formula & case & method & remark & surface energy [J/m²] \\
\hline
tetragonal NiZn (110) surface & film 11.3 angstroms in thickness & RPBE & doubtful: it includes the strain energy of another functional's geometry & 1.30 \\